Calculated properties

| compound | symmetry | system | functional | remark | result |
|---|---|---|---|---|---|
| SrCaYO₃ | C2/m | - | PBEsol | - | density of states within about 0.4 eV of the Fermi level 0.200 states/eV per atom; energy of mixing from Ca2YO3 and Sr2YO3 in the P-3m1 structure 22.76 meV/atom |
| Mg₆Ag₅Sn | Immm | - | r2SCAN | - | density of states within about 0.4 eV of the Fermi level 0.251 states/eV per atom |
| NaBa2Ta3O9 | P-3m1 | S substituting for O (4-fold site), 1 in 18 | PBEsol | - | density of states within about 0.4 eV of the Fermi level 0.205 states/eV per atom |
| NbBSe | R-3m | V_Se⁰, 24-atom cell | LAK | - | density of states within about 0.4 eV of the Fermi level 0.233 states/eV per atom |
| D019 MoIr₃ | - | Ta_Mo, 1 in 6 | WC | - | density of states within about 0.4 eV of the Fermi level 0.571 states/eV per atom |
| Ca₂Cu₄ZnSi₃ | P-4m2 | Zn_Cu⁰ (site 2 of 3), 30-atom cell | PBEsol | - | density of states within about 0.4 eV of the Fermi level 0.386 states/eV per atom |
| La₂PTe | Pmmn | - | HSE03 | - | density of states within about 0.4 eV of the Fermi level 0.320 states/eV per atom; shear modulus (Hill average) 37.05 GPa; Young's modulus (Hill average) 93.49 GPa; highest zone-centre vibration of the computed cell 262.1 cm⁻¹; Poisson's ratio (Hill average) 0.262; longitudinal speed of sound in a polycrystal 4.405 km/s |
| VOs | Pm-3m | - | HSE06 | doubtful: a missing or small moment may come from starting with too little spin, or none | density of states within about 0.4 eV of the Fermi level 0.959 states/eV per atom |
| MgSc₂Au₄Al | R-3m | V_Sc⁰, 32-atom cell | r2SCAN+SOC | - | density of states within about 0.4 eV of the Fermi level 0.429 states/eV per atom |
| NbCoSi | P4/nmm | - | r2SCAN | - | density of states within about 0.4 eV of the Fermi level 0.474 states/eV per atom |
| MnVSe₃ | Pm | v_Se⁰ (next to 3 V), 30-atom cell | rVV10 | - | density of states within about 0.4 eV of the Fermi level 0.688 states/eV per atom; net spin moment of the cell 0.012 μB; largest spin moment on one atom 3.223 μB |
| Nb3Cr3C | Fd-3m | - | HSE06 | doubtful: the average over energy may be far from the value at the Fermi level itself, and can even change the other way | density of states within about 0.4 eV of the Fermi level 0.342 states/eV per atom |
| Mg₂InBi | P4/mmm | Pb_Bi, 1 in 8 | rev-vdW-DF2 | - | density of states within about 0.4 eV of the Fermi level 0.396 states/eV per atom |
| Hf3ZrN | Pm-3m | - | MS-B86bl | - | density of states within about 0.4 eV of the Fermi level 0.819 states/eV per atom |
| TaRhNiCu | I-4m2 | Ru substituting for Rh, 20% Ru | WC | - | density of states within about 0.4 eV of the Fermi level 0.508 states/eV per atom |
| Ru6Al5P | C2/m | - | MS-PBEl | - | density of states within about 0.4 eV of the Fermi level 0.562 states/eV per atom |
| LaRh₂P₂ | Cmme | Hf_La, 1 in 6 | optB88-vdW | - | density of states within about 0.4 eV of the Fermi level 0.506 states/eV per atom |
| Ti₆GeSi₂ | P31m | V_Ti⁰ (4-fold site), 54-atom cell | HSE06 | - | density of states within about 0.4 eV of the Fermi level 0.483 states/eV per atom |
| Ag5Cd | C2/m | - | r2SCAN | - | density of states within about 0.4 eV of the Fermi level 0.269 states/eV per atom |
| Mg2CrMn3S8 | R-3m | neutral Mn vacancy, 28-atom cell | r2SCAN | - | density of states within about 0.4 eV of the Fermi level 0.311 states/eV per atom; spin polarisation near the Fermi level 76.95 %; net spin moment of the cell 23 μB; largest spin moment on one atom 3.638 μB |
| VRu4Ge3 | I4/mmm | neutral V-on-Ru antisite, 32-atom cell | GAM | - | density of states within about 0.4 eV of the Fermi level 0.534 states/eV per atom; spin polarisation near the Fermi level 26.84 %; net spin moment of the cell 1.315 μB; largest spin moment on one atom 0.785 μB |
| Pd₃Ag₂Al | C2/m | - | mBEEF | - | density of states within about 0.4 eV of the Fermi level 0.255 states/eV per atom |
| NbPd2 | Immm | Mn substituting for Pd, 5.56% Mn | PBEsol | - | density of states within about 0.4 eV of the Fermi level 0.680 states/eV per atom; spin polarisation near the Fermi level -7.59 %; net spin moment of the cell 3.215 μB; largest spin moment on one atom 3.260 μB |
| Nb2Au | Fmmm | - | HSE06 | - | density of states within about 0.4 eV of the Fermi level 0.491 states/eV per atom; shear modulus (Hill average) 43.63 GPa; Young's modulus (Hill average) 121.3 GPa; Poisson's ratio (Hill average) 0.391; longitudinal speed of sound in a polycrystal 4.476 km/s; transverse speed of sound in a polycrystal 1.895 km/s |